Simulation summary

crystal & system & method & remark & electric quadrupole interaction constant C_Q(⁶⁷Zn) [MHz] & EFG tensor asymmetry \\
\hline
a-InGaZnO4 (cooling rate 3 K/ps) & Zn atom (bonded to 4 O; to 5 O without the defect; 2.49 Å from the defect) at an O vacancy holding two H (charge +2; as one H on metal and a hydroxyl; the missing O was bonded to 1 In, 1 Ga and 2 Zn; nearest metals Ga at 1.9 Å, Zn at 2.1 Å, Zn at 2.5 Å, In at 2.6 Å and Ga at 3.5 Å) & r²SCAN & such values missed their lab check; a learned potential made the glass; includes a lasting rearrangement of the glass & 25.9 & 0.87 \\